We ran r2SCAN+rVV10 on triclinic Cu2As2ClF9 (P1, #1) (middle dopant–dopant configuration) (remark: not the ground state; doubtful: the reference from which the result counts may be unsound) and found that its energy change ΔE on forming the pair from isolated defects is -0.282 eV.
When Sc14Hf14Ir19Pd2 (P1) (close pair) is calculated with SevenNet-0 (machine-learned potential) (remark: doubtful: the cells may differ in a second way, such as a distortion that only some of them made, so their differences needn't come from the stated change), the energy change ΔE on forming the pair from isolated defects is -0.090 eV.
We ran r2SCAN+SOC on K6Pt3Ge2C16N18 (P1) (close pair) (remark: doubtful: it includes the strain energy of another functional's geometry) and found that its energy change ΔE on forming the pair from isolated defects is 0.019 eV.
We ran CHGNet 0.3.0 (machine-learned potential) on orthorhombic NaZn7O8 (Fmm2, #42) (closely spaced impurity pair) and found that its energy change ΔE on forming the pair from isolated defects is 0.796 eV.
We ran MACE-MPA-0 (machine-learned potential) on monoclinic ZrSn3S5BrTe2 (Cm, #8) (closely spaced impurity pair) and found that its energy change ΔE on forming the pair from isolated defects is 0.079 eV.
We ran MACE-MPA-0 (machine-learned potential) on Ga7SeN8 (Cm) (close pair) and found that its energy change ΔE on forming the pair from isolated defects is -0.744 eV.
When monoclinic Ru4BeSn7 (Cm, #8) (middle dopant–dopant configuration) is calculated with SevenNet-l3i5 (machine-learned potential), the energy change ΔE on forming the pair from isolated defects is 0.011 eV.
We ran rVV10 on monoclinic Sn3Bi12S19Cl2 (Cm, #8) (middle dopant–dopant configuration) (remark: doubtful) and found that its energy change ΔE on forming the pair from isolated defects is 0.511 eV.
We ran GGA-PBEsol on In2Ta2CO7 (P1) (far pair) (remark: doubtful: the reference from which the result counts may be unsound) and found that its energy change ΔE on forming the pair from isolated defects is -1.459 eV.
We ran HSE06 hybrid DFT on tetragonal Ti4RuIr7Al4 (I41/amd, #141) (long dopant–dopant distance) (remark: doubtful: it includes the strain energy of another functional's geometry) and found that its energy change ΔE on forming the pair from isolated defects is 0.092 eV.
When triclinic Ta12MoW5 (P-1, #2) (closely spaced impurity pair) is calculated with r2SCAN+SOC (remark: doubtful: it includes the strain energy of another functional's geometry), the energy change ΔE on forming the pair from isolated defects is 0.000 eV.
When triclinic ReSi5N8 (P1, #1) (long dopant–dopant distance) is calculated with HSE06 hybrid DFT (remark: doubtful: the reference from which the result counts may be unsound), the energy change ΔE on forming the pair from isolated defects is 0.402 eV.
We ran HSE06 hybrid DFT on triclinic Cs2Fe2TeI7 (P1, #1) (long dopant–dopant distance) (remark: not the ground state; doubtful: it includes the strain energy of another functional's geometry) and found that its energy change ΔE on forming the pair from isolated defects is 0.052 eV.
We ran SCAN+rVV10 on monoclinic In2Al6SnSb7 (C2, #5) (closely spaced impurity pair) (remark: doubtful: it includes the strain energy of another functional's geometry) and found that its energy change ΔE on forming the pair from isolated defects is 0.005 eV.
When Ba12Sr3P2Te13 (Fmm2) (close pair) is calculated with SevenNet-0 (machine-learned potential), the energy change ΔE on forming the pair from isolated defects is 0.125 eV.
We ran r2SCAN meta-GGA on monoclinic HfIn7Bi8 (C2, #5) (long dopant–dopant distance) (remark: doubtful: it includes the strain energy of another functional's geometry) and found that its energy change ΔE on forming the pair from isolated defects is 0.606 eV.